Simulation summary

r²SCAN on PBEsol geometries predicts that copper atoms randomly occupying aluminum lattice sites in cubic aluminium (Al) in #225 (c = 5.8/100 per lattice site) has a rough proportion of the projected density of states (PDOS) at the Fermi energy due to aluminum of 84 % and a rough proportion of the projected density of states (PDOS) at the Fermi energy due to copper of 16 %.
r²SCAN on PBEsol geometries predicts that randomly placed Pd atoms on Al sites in Al3Sc in Pm-3m (12.0 per 100 lattice sites, or 16% of the Al sites) has a rough proportion of the projected density of states (PDOS) at the Fermi energy due to scandium of 54 %, a rough proportion of the projected density of states (PDOS) at the Fermi energy due to aluminum of 19 % and a rough proportion of the projected density of states (PDOS) at the Fermi energy due to palladium of 26 %.
r²SCAN on PBEsol geometries gives randomly placed Zn atoms on W sites in W in Im-3m (3.0 per 100 lattice sites) a rough proportion of the projected density of states (PDOS) at the Fermi energy due to tungsten of 99 % and a rough proportion of the projected density of states (PDOS) at the Fermi energy due to zinc of 1 %.
r²SCAN on PBEsol geometries gives amorphous Rh35Ta65 (melt-quenched) (remark: a learned potential made the glass) an approx. PDOS_Rh(E_F)/ΣPDOS(E_F) of 29 % and an approx. PDOS_Ta(E_F)/ΣPDOS(E_F) of 71 %.
r²SCAN on PBEsol geometries gives chlorine atoms randomly occupying silicon lattice sites in orthorhombic titanium disilicide (TiSi2) in #70 (4% of Si sites, equivalent to 2.9 per 100 total lattice sites) a rough proportion of the projected density of states (PDOS) at the Fermi energy due to titanium of 82 %, a rough proportion of the projected density of states (PDOS) at the Fermi energy due to silicon of 17 % and a rough proportion of the projected density of states (PDOS) at the Fermi energy due to chlorine of 1 %.
r²SCAN on PBEsol geometries predicts that tantalum atoms randomly occupying copper lattice sites in cubic copper (Cu) in #225 (c = 5.8/100 per lattice site) has a rough proportion of the projected density of states (PDOS) at the Fermi energy due to copper of 76 % and a rough proportion of the projected density of states (PDOS) at the Fermi energy due to tantalum of 24 %.
r²SCAN on PBEsol geometries gives tin atoms randomly occupying molybdenum lattice sites in cubic molybdenum (Mo) in #229 (c = 6.0/100 per lattice site) a rough proportion of the projected density of states (PDOS) at the Fermi energy due to molybdenum of 98 % and a rough proportion of the projected density of states (PDOS) at the Fermi energy due to tin of 2 %.
r²SCAN on PBEsol geometries predicts that tantalum atoms randomly occupying aluminum lattice sites in tetragonal copper dialuminide (CuAl2) in #140 (9% of Al sites, equivalent to 6.2 per 100 total lattice sites) has a rough proportion of the projected density of states (PDOS) at the Fermi energy due to copper of 40 %, a rough proportion of the projected density of states (PDOS) at the Fermi energy due to aluminum of 26 % and a rough proportion of the projected density of states (PDOS) at the Fermi energy due to tantalum of 35 %.
r²SCAN on PBEsol geometries predicts that iridium atoms randomly occupying cobalt lattice sites in cubic cobalt disilicide (CoSi2) in #225 (9% of Co sites, equivalent to 2.9 per 100 total lattice sites) has a rough proportion of the projected density of states (PDOS) at the Fermi energy due to cobalt of 73 %, a rough proportion of the projected density of states (PDOS) at the Fermi energy due to silicon of 22 % and a rough proportion of the projected density of states (PDOS) at the Fermi energy due to iridium of 6 %.
r²SCAN on PBEsol geometries predicts that randomly placed F atoms on Rh sites in Rh in Fm-3m (5.8 per 100 lattice sites) (remark: many defects may have changed form on relaxing) has a rough proportion of the projected density of states (PDOS) at the Fermi energy due to rhodium of 99 % and a rough proportion of the projected density of states (PDOS) at the Fermi energy due to fluorine of 1 %.